| Compound | System | Theory | Remark | Result |
|---|---|---|---|---|
| O vacancy with added NH near the interface of amorphous La$_{2}$O$_{3}$ on amorphous SiO$_{2}$ | 0.5 angstroms inside the La$_{2}$O$_{3}$ (amorphous) from interface 1 | TASK | one site in one model; the glass itself may hold the carrier; the passivant doesn't stay bonded at the defect; an unsure charge correction; its depth differs with its charge; the same calculation in HSE06 missed its lab check | Fermi level above the amorphous La$_{2}$O$_{3}$ VBM at which charge states +3 and 0 have equal formation energy 0.89 eV |
| interstitial H near the interface of amorphous La2O3 on amorphous HfO2 | 0.7 Å into the amorphous La2O3 from interface 1, bonded to 1 O at charge +1, bonded to 1 Hf + 2 La at charge -1 | hybrid DFT (HSE06) | one site in one model; a metastable level; its depth differs with its charge; this method missed its lab check | Fermi level above the amorphous La$_{2}$O$_{3}$ VBM at which charge states +1 and 0 have equal formation energy 4.65 eV; (+1/0) charge transition level below the CBM of amorphous La$_{2}$O$_{3}$ 0.07 eV; Fermi level above the amorphous HfO$_{2}$ VBM at which charge states +1 and 0 have equal formation energy 5.34 eV; (+1/0) charge transition level below the CBM of amorphous HfO$_{2}$ 0.22 eV |